First-principles data

| Formula | System | Method | Remark | Overall reaction energy per atom removed [eV] |
|---|---|---|---|---|
| chlorinated monoclinic HfO2(-111), with 9.2 Cl per nm² | reaction Hf* + 4 Cl* + 4 HCOOH(g) → Hf vacancy + Hf(HCOO)4(g) + 4 HCl(g) at a top Hf atom (originally bonded to 4 O and 3 Cl), 1.31 nm² cell | r2SCAN+rVV10 | this method missed its lab check on which materials etch; includes the strain of a crowded layer; may include a rearrangement of the surface | 1.34 |
| amorphous AlF3 | reaction Al* + 3 F* + 2 C2H6(g) → Al vacancy + AlF(C2H5)2(g) + 2 HF(g) at a top Al atom (originally bonded to 5 F), 1.39 nm² cell | RPBE//r2SCAN+rVV10 | r2SCAN+rVV10 missed its lab check on which materials etch; one site of one small amorphous model | 6.22 |
| fluorinated α-phase Al$_{2}$O$_{3}$(0001) with 15.3 F per square nanometre | reaction Al* + 3 F* + NMe3(g) → Al vacancy + AlF3(NMe3)(g) at a top Al atom (originally bonded to 3 O and 3 F), A = 1.37 nm² per surface cell | HSE06-D3(BJ)//r2SCAN+rVV10 | not checked against measurements | 2.60 |
| HfF4(100) | reaction Hf* + 4 F* + 2 HCl(g) → Hf vacancy + HfF2Cl2(g) + 2 HF(g) at a top Hf atom (originally bonded to 6 F), 1.52 nm² cell | RPBE//r2SCAN+rVV10 | r2SCAN+rVV10 missed its lab check on which materials etch | 1.24 |